| crystal | space group | system | functional | result |
|---|---|---|---|---|
| NbSi2Zr | Pmmm | P = 10 GPa | LDA (VWN) | average DOS within approximately ±0.2 eV of the Fermi level 0.541 states/eV per atom |
| Co3SSeSn2 | R3m | - | LDA | average DOS within approximately ±0.2 eV of the Fermi level 0.622 states/eV per atom; spin polarisation in the vicinity of the Fermi level 20.94 %; max. atomic spin moment m_s 0.210 μ_B |
| Hf2S | P6_3/mmc | +1% equibiaxial strain in (11-20) | AM05 | average DOS within approximately ±0.2 eV of the Fermi level 0.476 states/eV per atom |
| HfMo2N4W | P3m1 | P = 5 GPa | MS2 | average DOS within approximately ±0.2 eV of the Fermi level 0.345 states/eV per atom |